Computed values

formula & symmetry & case & method & volume [Å^3/atom] \\
\hline
WMo3N4 & P3m1 & P3m1 order with 6% unlike pairs & LDA & 9.7 \\
In4P2AsSb & P-4m2 & - & PBE+D4 & 28.8 \\